DFT results

DFT-HSE06 gives the (001) surface of chalcopyrite CdGeP2 in I-42d (ending in half a plane of P over CdGe, from the bulk band edges) a VBM depth below vacuum of 5.72 eV.

r²SCAN+rVV10 predicts that the (012) face of C₇H₆NNaO₃S₂ in P2₁2₁2₁ (outermost layer H, subsurface H, H and NaHOS, from the bulk band edges) has a VBM depth below vacuum of 5.74 eV.

DFT-r2SCAN gives the (101) surface of CaMoO4 in I41/amd (ending in Ca over 2 O, from the bulk band edges) a VBM depth below vacuum of 6.66 eV.

DFT-r2SCAN predicts that the (001) face of Cu₄CaSr₃O₈ in Pmmm (outermost layer CuO, subsurface SrO, CuO, SrO, CuO and CaO, from the bulk band edges) has a VBM depth below vacuum of 6.04 eV.